formula & symmetry & system & functional & remark & result \\
\hline
CuHgF5 & C2/m & substitutional silver impurity at the mercury site, 1 out of 4 & r2SCAN+D3(BJ)-ATM & - & substitution energy 0.81 eV \\
quadruple perovskite YFe4Cu3O12 & Im-3 & neutral iron vacancy, 40-atom simulation cell, with respect to the elemental phases & r2SCAN+rVV10 & - & formation energy 4.91 eV \\
Ti3PtC2 & P6_3/mmc & neutral interstitial carbon, 48-atom simulation cell, with respect to the elemental phases & r²SCAN & - & formation energy 0.61 eV \\
lacunar spinel V4GeSe8 & F-43m & - & GGA-PBEsol & - & density of states within about 0.4 eV of the Fermi level 0.527 states/eV per atom; spin polarisation near the Fermi level -11.36 %; shear modulus (Hill average) 42.77 GPa; Young's modulus (Hill average) 106.7 GPa; elastic constant C11 118.1 GPa; elastic constant C12 46.64 GPa \\
YScAl2N4 & P2/m & neutral Sc-on-Al antisite (site 2 of 2), 32-atom cell & r²SCAN & - & mean outward shift of the defect site's first shell of neighbours 0.075 Å; largest shift of a host atom 0.082 Å \\
MgScPt4Si2 & Amm2 & - & r2SCAN+SOC & - & density of states within about 0.4 eV of the Fermi level 0.287 states/eV per atom \\
TaMoS3Se & Cm & sheet, 2-layer stack & MVS & doubtful & work function 6.07 eV \\
TaPd9Ga2 & P4/mmm & substitutional aluminum impurity at the gallium site, 1 out of 8 & r2SCAN+rVV10 & doubtful: it includes the strain energy of another functional's geometry & substitution energy -0.53 eV \\
Sc3PtZn3Si2 & P-62m & (10-10) surface, 5.6 Å film & HSE12s & doubtful: it includes the strain energy of another functional's geometry & surface energy 1.67 J/m² \\
ordered In0.5Ga0.5P0.875As0.125 & P1 & neutral indium vacancy (site 1 of 4), 32-atom simulation cell, with respect to the elemental phases & GGA-PBEsol & doubtful & formation energy 3.47 eV \\
RuRh2Co2Al5 & Cm & (010) surface, 4.1 Å thick layer & GAM & doubtful: it includes the strain energy of another functional's geometry & surface energy 2.66 J/m² \\
MgHfNi2Bi2 & I-42d & (110) surface, 8.7 Å thick layer & r²SCAN & - & surface energy 1.22 J/m² \\
BaTaSe3 & P6_3/mmc & substitutional scandium impurity at the barium site, 1 out of 6 & LDA & - & density of states within about 0.4 eV of the Fermi level 0.410 states/eV per atom \\
RbAg3Se2 & C2/m & (110) surface, 8.3 Å thick layer & r²SCAN & - & surface energy 0.32 J/m² \\
Ti2MnTe6 & - & sheet & r²SCAN & - & density of states within about 0.4 eV of the Fermi level 0.389 states/eV per atom; spin polarisation near the Fermi level 42.78 %; largest spin moment on one atom 3.611 μB \\
ordered MoS1.75Te0.25 & Cm & neutral sulfur vacancy (site 6 of 7), 24-site supercell & r2SCAN+D3(BJ) & - & mean outward shift of the defect site's first shell of neighbours -0.026 Å; largest shift of a host atom 0.067 Å \\
TiCoPdGa & F-43m & - & r²SCAN & - & lattice constant a 6.053 Å \\
ordered Sn0.2Si0.8C & Cm & substitutional boron impurity at the carbon site (site 2 of 5), 1 out of 15 & GGA-PBEsol & - & substitution energy 1.47 eV \\
AgBC4PN3 & R3m & - & r²SCAN & - & bulk modulus 36 GPa \\
Cu5Ge & Cmmm & - & r2SCAN-L & doubtful: it includes the strain energy of another functional's geometry & formation energy 0.04 eV per atom \\
TlCuBiCl6 & C2 & (100) surface, 10.4 Å thick layer & GGA-PBEsol & - & net magnetic moment 0.11 μB per atom \\
Hf4GePN2 & P-6m2 & (11-20) surface, 8.2 Å film & r2SCAN+SOC & - & work function 3.56 eV \\
HfPd2Ag & P4/mmm & substitutional tantalum impurity at the hafnium site, 1 out of 8 & GGA-PBEsol & - & density of states within about 0.4 eV of the Fermi level 0.402 states/eV per atom \\
BaIn2Te4 & P4/nbm & (100) surface, 12.7 Å thick layer & MS-PBEl & doubtful: it includes the strain energy of another functional's geometry & surface energy 0.13 J/m² \\
H8N2IBr & P4mm & - & HSE06+D3 & doubtful: two programs disagree under rev-vdW-DF2 & lattice constant c 4.334 Å \\
BaCuBSe3 & C2/m & (001) surface, 7.1 Å thick layer & PET-OMat-S (machine-learned potential) & - & surface energy 0.08 J/m² \\
Y2Au3Ga4Al & C222 & - & MS1 & - & density of states within about 0.4 eV of the Fermi level 0.344 states/eV per atom \\
CoPt2Cu & I4/mmm & - & r²SCAN & - & net magnetic moment 0.66 μB per atom \\
lithium aluminum selenide (LiAlSe2) & I-42d & - & TM & - & volume 22.6 Å³ per atom \\
Pd7AuAl8 & Cm & - & r²SCAN & - & density 7.746 g/cm³; mean distance to the nearest neighbour 2.533 Å; lattice constant a 12.02 Å; lattice constant b 6.255 Å; lattice constant c 8.919 Å; β of the conventional cell 132.2 ° \\
YPt2Al3 & P-3m1 & - & r²SCAN & doubtful & density of states within about 0.4 eV of the Fermi level 0.353 states/eV per atom \\
ordered Ga0.6Al0.4P0.2Sb0.8 & R3m & (11-20) surface, 6.4 Å thick layer & HSE & doubtful: it includes the strain energy of another functional's geometry & surface energy 0.58 J/m² \\